First-principles data

Within PBE0-D3(BJ)/SMD//B3LYP-D4, Si–Si bond rupture in aqueous medium with F⁻ as the etching species (silicon represented by the cluster SiH2(SiH3)–SiH3) (6 further explicit waters, etchant at 1 mol/L, an alternative to the lowest path found, associative path) (remark: this method missed its lab check; rough, as a constrained structure stands in for a saddle) is found to have a Δ‡G at 25 °C (greatest increase from the reactants or any preceding local minimum) of 111.5 kJ/mol.